DFT results

RPBE-D3//r2SCAN+rVV10 run on Br2 adsorbed on Si(100)-(2×1), with one OH and one H on each dimer, and every OH on the same side of the row, coverage 0.85 per nm², intact (remark: not checked against measurements; at best metastable, as a reacted form is lower in r2SCAN+rVV10) finished: adsorption energy (negative if bound) = -0.44 eV
RPBE-D3//r2SCAN+rVV10 run on SiMe4 adsorbed on dried amorphous SiO2, with strained, exposed Si and 1.4 free OH per nm², adsorbed as the whole molecule, 0.69 per square nanometre (remark: the same calculation in r2SCAN+rVV10 missed its lab check; one small patch, and a learned potential made the glass; the surface is metastable, as it has a lower form) finished: adsorption energy (negative if bound) = -0.45 eV
rev-vdW-DF2//r2SCAN+rVV10 run on NO adsorbed on the clean InP(110) surface, adsorbed as the whole molecule, 0.68 per square nanometre (remark: the same calculation in r2SCAN+rVV10 missed its lab check; a bond of the surface opens) finished: adsorption energy (negative if bound) = -0.51 eV
ωB97M-V//r2SCAN+rVV10 run on N2O on hydroxylated α-Al2O3(0001) with 15.3 bridging OH per nm², adsorbed as the whole molecule, 0.73 per square nanometre (remark: not checked against measurements) finished: adsorption energy (negative if bound) = -0.37 eV
r2SCAN+rVV10 run on Si(OEt)4 adsorbed on bare monoclinic HfO2(-111), adsorbed as the whole molecule, 0.76 per square nanometre (remark: not checked against measurements) finished: adsorption energy (negative if bound) = -3.37 eV
rev-vdW-DF2 run on CH3NHCHCH2 on the (111) surface of rhodium (remark: this method missed its lab check) finished: adsorption energy (negative if bound) = -1.99 eV, formation energy (against CH4(g), NH3(g) and H2(g)) = 1.61 eV
rev-vdW-DF2 run on (dimethylamino)trimethylsilane adsorbed on clean Ti(0001), adsorbed as the whole molecule, 0.84 per square nanometre (remark: the same calculation in r2SCAN+rVV10 missed its lab check; the program warned about an electronic state; at best metastable, as a reacted form is lower in r2SCAN+rVV10) finished: adsorption energy (negative if bound) = -1.16 eV
rev-vdW-DF2 run on EtSH adsorbed on bare Cu(111), coverage 1.14 per nm², intact (remark: the same calculation in r2SCAN+rVV10 missed its lab check) finished: adsorption energy (negative if bound) = -0.76 eV
rev-vdW-DF2 run on SO2 adsorbed on bare cubic TaN(100), distorted, coverage 0.65 per nm², intact (remark: the same calculation in r2SCAN+rVV10 missed its lab check; distant slab atoms move, so it may depend on the cell's size; the thin slab distorts; the surface is metastable, as it has a lower form) finished: adsorption energy (negative if bound) = -3.46 eV
rev-vdW-DF2 run on CO adsorbate on the silicon-terminated (111) face of CoSi2 already covered by 16.1 additional silicon atoms per square nanometer, surface cell area 1.12 nm² (remark: this method missed its lab check on clean surfaces) finished: adsorption energy (negative if bound) = -0.20 eV, change in adsorption energy from the clean surface (positive if weaker) = 1.33 eV
RPBE//rev-vdW-DF2 run on SiHCl3 adsorbed on the mixed cobalt/silicon-terminated (100) face of CoSi already covered with 7.7 oxygen atoms per square nanometer, surface cell area 1.17 nm² (remark: the same calculation in rev-vdW-DF2 missed its lab check on clean surfaces; the surface itself rearranges; the layer rearranges into a lower form than its reference; an adsorbed state may be short-lived; it may split as it lands; the layer has a lower arrangement that the search missed) finished: adsorption energy (negative if bound) = 0.14 eV
RPBE-D3//r2SCAN+rVV10 run on H2O adsorbed on zinc-blende ZnS(110), with one H2S for each top Zn, a third of them split into SH and H, adsorbed as the whole molecule, 0.82 per square nanometre (remark: not checked against measurements; the surface is metastable, as it has a lower form) finished: adsorption energy (negative if bound) = -0.43 eV